DFT results

At the HSE06 on r2SCAN geometries level, an O atom (neighbours Ga at 1.85 Å (which has 4 O), Zn at 1.96 Å (3 O), Ga at 1.97 Å (5 O); 3.08 Å from the defect) at an O vacancy holding one H (charge 0; as H on metal; the missing O was bonded to 2 In and 2 Zn; nearest metals In at 2.0 Å, Zn at 2.2 Å, Zn at 2.2 Å, In at 2.2 Å and Ga at 2.7 Å) in amorphous InGaZnO4 of low density (5.24 g/cm³) (remark: a learned potential made the glass; it may ionize in a larger cell; this form is never the stable one in HSE06) shows a s-channel spin population in the atom's projector augmented-wave sphere of 0.008 electrons and an atomic p spin population (PAW sphere) of 0.060 electrons.